First-principles data

crystal; symmetry; system; theory; remark; result
monoclinic SnYF7; P21/c, #14; -; DFT (r2SCAN); -; "electron Fröhlich coupling constant 4.58; polaron binding energy E_pol (electron) 244 meV; polaron-renormalized electron effective mass 2.6 m0; average ħω_LO 50 meV"
ZnGaAsS; R3m; at 300 K; DFT (r2SCAN); -; "upper cut-off frequency enclosing 50% of the integrated spectral thermal conductivity κ(ω) for 100 nm grains 72 1/cm; upper cut-off frequency enclosing 90% of the integrated spectral thermal conductivity κ(ω) for 100 nm grains 125 1/cm"
orthorhombic Ga2Rh2Sr; Fddd, #70; hole transport; r2SCAN with spin–orbit coupling; The undoped crystal's own electrons and holes change the coefficient by 10 μV/K or more up to 10¹⁹ per cm³ at 300 K, up to 10²⁰ at 600 K and up to 10²¹ at 900 K, and the second set's often at heavier doping and lower temperature too. Those values, of which some even have their sign reversed, hang on the gap, and on giving electrons and holes the same relaxation time. HSE06 gives these bands a gap of 0.05 eV; "S (900 K, doping 1e+18 cm⁻³) -30 uV/K; S (900 K, doping 1e+19 cm⁻³) -26 uV/K; S (900 K, doping 1e+20 cm⁻³) 17 uV/K; S (900 K, doping 1e+21 cm⁻³) 123 uV/K"
orthorhombic AuKSe; Cmcm, #63; hole transport; r2SCAN with spin–orbit coupling; -; "maximum S²σ/τ at 300 K 8.5 ×10¹⁰ W/(m K² s); maximum S²σ/τ at 600 K 21 ×10¹⁰ W/(m K² s); maximum S²σ/τ at 900 K 31 ×10¹⁰ W/(m K² s)"
triclinic W2CuLaO8; P-1, #2; -; r2SCAN with spin–orbit coupling; The undoped crystal's own electrons and holes change the coefficient by 10 μV/K or more up to 10¹⁸ per cm³ at 900 K, and the second set's often at heavier doping and lower temperature too. Those values hang on the gap, and on giving electrons and holes the same relaxation time. r2SCAN usually makes a gap too narrow. HSE06 gives these bands a gap of 2.63 eV; intrinsic thermopower at 900 K with a scattering rate proportional to the density of states -735 uV/K
cubic Zr2Bi2O7; Fd-3m, #227; -; DFT (r2SCAN); -; "shortest Zr–O bond length 2.10 Å; shortest Bi–O bond length 2.32 Å"
monoclinic UCr2Cs2Se6; C2/m, #12; at 600 K; r2SCAN+rVV10; -; "κL along a in a single 100 nm grain 0.75 W/m·K; intragranular κ_lat along the b axis (grain size 100 nm) 0.73 W/m·K; lattice thermal conductivity along the c axis within a single 100 nm grain 0.39 W/m·K"
Bi2Ru2O7; Fd-3m; -; DFT (r2SCAN); -; magnetic moment per atom 0.00 μ_B/atom